DFT results

compound, symmetry, case, measured, theory, remark, result
trigonal ordered Si0.5Ge0.5, #164, -, -, HSE06, doubtful: it includes the strain energy of another functional's geometry, formation energy 0.03 eV/atom
Al2Sn2Se3S, Fmm2, -1.5% uniaxial strain along [010], -, r2SCAN, -, lattice constant a 6.214 Å; lattice constant b 11.00 Å; lattice constant c 11.99 Å; density 4.539 g/cm³; mean distance to the nearest neighbour 2.501 Å; shortest distance from Se to its first shell of neighbours 2.406 Å
LaPdZnSi2, I-4m2, -, -, WC, -, density of states within about 0.2 eV of the Fermi level 0.247 states/eV per atom
orthorhombic MgPbTi2O6, #25, -, -, PBEsol, -, shear modulus (Hill average) 23.23 GPa; Young's modulus (Hill average) 62.25 GPa; Poisson's ratio (Hill average) 0.340; longitudinal speed of sound in a polycrystal 4.154 km/s; transverse speed of sound in a polycrystal 2.046 km/s
GeSbSe3, R-3, -, -, HSEsol, -, calculated band gap 0.21 eV
tetragonal GaAlPSb, #115, -, -, r2SCAN, -, lowest optical phonon at the zone centre (negative if imaginary) 58.41 cm⁻¹; mean lattice thermal conductivity at 300 K 25.85 W/(m K); lattice thermal conductivity across the c axis at 300 K 29.63 W/(m K); lattice thermal conductivity along the c axis at 300 K 18.29 W/(m K); mean lattice thermal conductivity at 300 K with a single isotope of each element 26.60 W/(m K)
hexagonal TiOsP, #189, -, "band gap = 0 eV (C22 (Fe2P type), a metal, no gap)", PBEsol, -, calculated band gap 0.00 eV
orthorhombic ordered Zr0.5Ti1.5N, #74, -, -, HSE06, -, volume 13.0 Å³/atom